Computed values

bare Ru(0001), surface Ru atom (bonded to 9 Ru, and to S of the adsorbate; level with the adsorbate-free surface's top heavy atom; one of 2 alike) beside intact adsorbed HexSH, coverage 0.99 per nm² by PBEsol ΔSCF on r²SCAN+rVV10 geometries (remark: its lab check passed, but had no case like this; at best metastable, as a reacted form is lower) => E$_B$(Ru 3d5/2) (E$_F$ = 0, calibrated to one experimental line) 279.77 eV, ΔBE(Ru 3d5/2) vs. the substrate peak -0.22 eV
clean (110) surface of RuAl, surface Ru atom (bonded to 6 Al and 4 Ru, and to Ga of the adsorbate; level with the adsorbate-free surface's top heavy atom; one of 2 alike) beside reacted GaEt3 (split into C2H5Ga (on Al and Ru) and 2 × C2H5 (on Ru)), at a coverage of 1.00/nm² by r²SCAN ΔSCF on r²SCAN+rVV10 geometries (remark: its lab check passed, but had no case like this; its calibration, in a metal, may not carry over; other products may be lower) => E$_B$(Ru 3d5/2) (E$_F$ = 0, calibrated to one experimental line) 278.68 eV